Within r2SCAN, Al₂ZrSi (space group I4/mmm) is found to have a net spin moment of 0.00 μB per atom. Within r2SCAN, Al₂Sr₃N₄ (space group Pnna) is found to have a net spin moment of 0.00 μB per atom. Within r2SCAN, NaAgSi2O3Se2 (space group P2) is found to have a net spin moment of 0.00 μB per atom. Within HSE06, lanthanum zirconium oxide (space group Fd3̄m) is found to have a net spin moment of 0.00 μB per atom. TiIn31P32 (space group P-43m) was studied in r2SCAN+rVV10, where its net spin moment equals 0.00 μB per atom. Within r2SCAN, La2CeThN4 (space group P2/m) is found to have a net spin moment of 0.00 μB per atom. Within r2SCAN, disodium peroxide (space group I4₁/acd) is found to have a net spin moment of 0.00 μB per atom. Li2MgSe2 (space group P42/nmc) was studied in r2SCAN+rVV10, where its net spin moment equals 0.00 μB per atom. Within r2SCAN, Li2CdSiS4 (space group P-421m) is found to have a net spin moment of 0.00 μB per atom. Within PBEsol, In₄Tl₂AuCs₂ (space group I4/mmm) is found to have a net spin moment of 0.00 μB per atom. Within r2SCAN+rVV10, NaHTeOF₆ (space group P1) is found to have a net spin moment of 0.00 μB per atom. AlGaPt₇Sr₇F₄₈ (space group P1) was studied in r2SCAN0, where its net spin moment equals 0.00 μB per atom. Within r2SCAN+rVV10, PtDy₆Cl₁₀ (space group P1̄) (remark: 4f moments left out) is found to have a net spin moment of 0.00 μB per atom. Within r2SCAN, PaV₃₁C₃₁H (space group C2/m) is found to have a net spin moment of 0.00 μB per atom. KB₄CN₃ (space group P6̄m2) was studied in r2SCAN, where its net spin moment equals 0.00 μB per atom. Within r2SCAN, Na₂Ba₂O₆ (space group P2₁/c) is found to have a net spin moment of 0.00 μB per atom. Within r2SCAN, La₅Ge₄ (space group Pnma) (remark: the magnetic order is undecided) is found to have a net spin moment of 0.10 μB per atom. Within r2SCAN+rVV10, ZnGe2P2 (space group I41/amd) is found to have a net spin moment of 0.00 μB per atom. Within r2SCAN, Ti₄Hf₄ScN₁₁ (space group P1̄) is found to have a net spin moment of 0.00 μB per atom. Ag5Fe4Ga3Se12 (space group C2) was studied in r2SCAN, where its net spin moment equals 0.00 μB per atom. RuRh3P3 (space group Pnma) was studied in r2SCAN, where its net spin moment equals 0.00 μB per atom. Ga₄Zr₁₀Sc₂C₇I (space group R3̄m) was studied in r2SCAN, where its net spin moment equals 0.00 μB per atom. Within r2SCAN, Zr3N2 (space group R-3c) is found to have a net spin moment of 0.00 μB per atom. Rb4P3 (space group Cmcm) was studied in r2SCAN+rVV10, where its net spin moment equals 0.00 μB per atom. Within r2SCAN, Ir₃Ni₆FeMn₂ (space group P3̄m1) is found to have a net spin moment of 1.18 μB per atom. LaAl3 (space group Cmcm) was studied in r2SCAN, where its net spin moment equals 0.00 μB per atom. Within HSE06, MoY₆O₁₂ (space group R3̄) is found to have a net spin moment of 0.00 μB per atom. Ni₁₅YSb₄ (space group P4/m) was studied in r2SCAN, where its net spin moment equals 0.00 μB per atom. Within r2SCAN, ZrHf₄Pb₅O₁₅ (space group R3̄) is found to have a net spin moment of 0.00 μB per atom. Within r2SCAN+rVV10, Te2Se (space group P-3m1) is found to have a net spin moment of 0.00 μB per atom. Al₅Ga₂Ti₂ (space group I4/mmm) was studied in r2SCAN, where its net spin moment equals 0.00 μB per atom. Within r2SCAN+rVV10, MnZn₂CaN₁₆H₃₂Cl₈ (space group P2/m) (remark: the magnetic order is undecided) is found to have a net spin moment of 0.08 μB per atom.